Computed values

Within optB88-vdW//rev-vdW-DF2, Cu(iPr-amd) adsorbed on Al-terminated θ-CuAl2(001) precovered with 5.5 C2H5 per nm² (1.83 nm² cell, iPr-amd: N,N'-diisopropylacetamidinate) (remark: the same calculation in rev-vdW-DF2 missed its lab check on clean surfaces; the surface itself rearranges; the layer rearranges into a higher form than its reference, and a lower one may exist; an adsorbed state may be short-lived) is found to have an adsorption energy (negative values indicate binding) of -2.47 eV and a change in E_ads with respect to the pristine surface (positive = less strongly bound) of 1.96 eV.
Mo(PhEt)2 adsorbed on Mo(321) precovered with 7.8 H per nm² (1.67 nm² cell, PhEt: ethylbenzene) was studied in RPBE//rev-vdW-DF2 (remark: the same calculation in rev-vdW-DF2 missed its lab check on clean surfaces; an adsorbate's ring lies on the surface, and has nearly left its metal), where its adsorption energy (negative values indicate binding) equals -1.70 eV and its change in E_ads with respect to the pristine surface (positive = less strongly bound) equals 1.19 eV.
Within RPBE//rev-vdW-DF2, SiH3N(CH3)2 adsorbed on Si-terminated CoSi2(111) precovered with 4.0 (Cp) per nm² (1.49 nm² cell) (remark: the same calculation in rev-vdW-DF2 missed its lab check on clean surfaces; an adsorbed state may be short-lived; the layer has a lower arrangement that the search missed) is found to have an adsorption energy (negative values indicate binding) of 0.28 eV.
Within optB88-vdW//rev-vdW-DF2, (CH3)2NNH2 on Ru(0001) with 1.3 dmpd nm⁻² preadsorbed (1.59 nm² cell, dmpd: 2,4-dimethylpentadienyl) (remark: the same calculation in rev-vdW-DF2 missed its lab check on clean surfaces) is found to have an adsorption energy (negative values indicate binding) of -1.59 eV.